crystal  system  method  remark  result
N dangling bond (backed by two Si) near the interface of Si3N4 on the polar faces of Al0.25Ga0.75N  5.5 Å into the amorphous Si3N4 from interface 1, the metal face, (0001), of Al0.25Ga0.75N against Si3N4, total charge 0, reaction: N• + H2 → N-H + H  DFT (r2SCAN)  one path at one site in one model; the released atom ends up bonded, not free; the start is hardly a minimum; not checked against measurements  energy of the reaction-path starting point relative to the neutral dangling bond and H2 at infinite separation 1.11 eV
SiO2 on (110)-oriented Si  Si dangling bond (backed by three Si, a centre of the Pb family) near the interface, 0.9 Å into the Si from interface 1, total charge 0, reaction: Si• + H2 → Si-H + H  HISS  one path at one site in one model; the released atom ends up bonded, not free; the same calculation in HSE06 missed its lab check  energy of the reaction-path starting point relative to the neutral dangling bond and H2 at infinite separation 0.28 eV; ΔE_TS vs. DB⁰ + H2(g) 1.21 eV; ΔE_FS vs. DB⁰ + H2(g) 0.39 eV; reaction energy from isolated reactants to isolated products 1.03 eV
Ge DB with three Ge back bonds near the nitrided-GeO2/Ge(001) interface  0.9 Å into the Ge from interface 2, total charge 0, reaction: Ge• + H2 → Ge-H + H  DFT (r2SCAN)  one path at one site in one model; the released atom ends up bonded, not free; not checked against measurements  energy of the reaction-path starting point relative to the neutral dangling bond and H2 at infinite separation 0.00 eV; ΔE_TS vs. DB⁰ + H2(g) 1.62 eV; ΔE_FS vs. DB⁰ + H2(g) 0.85 eV; reaction energy from isolated reactants to isolated products 1.76 eV
N dangling bond (backed by two Si) near the interface of Si3N4 on the polar faces of GaN  5.2 Å into the amorphous Si3N4 from interface 1, the Ga face, (0001), of GaN against Si3N4, total charge 0, reaction: N• + H2 → N-H + H  r2SCAN+rVV10  one path at one site in one model; not checked against measurements  energy of the reaction-path starting point relative to the neutral dangling bond and H2 at infinite separation 0.30 eV; ΔE_TS vs. DB⁰ + H2(g) 0.89 eV; ΔE_FS vs. DB⁰ + H2(g) 0.17 eV; reaction energy from isolated reactants to isolated products 0.26 eV